Computed values

[r2SCAN+rVV10] triclinic Mn3SiSe5 [P-1, triclinic]: net magnetization = 0.00 μB/atom
[r2SCAN+rVV10] orthorhombic GeSe2 [Pmc21, orthorhombic]: net magnetization = 0.00 μB/atom
[r2SCAN meta-GGA] monoclinic ordered Cs0.8K0.2S [Cm, monoclinic]: net magnetization = 0.00 μB/atom
[r2SCAN meta-GGA] orthorhombic CaBi2SiO6 [Pna21, orthorhombic]: net magnetization = 0.00 μB/atom
[r2SCAN meta-GGA] Al2MoO5 [P21/c]: net magnetization = 0.00 μB/atom
[r2SCAN+U] hexagonal GaMoO3 [P63/mmc, hexagonal]: net magnetization = 0.00 μB/atom
[r2SCAN meta-GGA] MgCdZn2O4 [I-42m]: net magnetization = 0.00 μB/atom
[r2SCAN+U] triclinic Fe10V9O30 [P1, triclinic]: net magnetization = 0.71 μB/atom
[r2SCAN meta-GGA] tetragonal BaMnGe [P4/nmm, tetragonal]: net magnetization = 0.00 μB/atom
[r2SCAN meta-GGA] TeO3 [P-1]: net magnetization = 0.00 μB/atom
[r2SCAN meta-GGA] trigonal Co3Pt2O7 [P-3c1, trigonal]: net magnetization = 0.22 μB/atom
[r2SCAN meta-GGA] monoclinic Y2Cr3Ge [C2, monoclinic]: net magnetization = 0.00 μB/atom
[r2SCAN meta-GGA] tetragonal Rb2K2ZrPo4 [P4/nmm, tetragonal] (remark: the magnetic order is undecided): net magnetization = 0.02 μB/atom
[r2SCANh] monoclinic V(AsO3)(O2) [Cc, monoclinic]: net magnetization = 0.00 μB/atom
[r2SCAN meta-GGA] L21 Fe2NbAl: net magnetization = 0.00 μB/atom
[r2SCAN+rVV10] monoclinic Sc2VTe5 [C2/m, monoclinic] (remark: the magnetic order is undecided): net magnetization = 0.21 μB/atom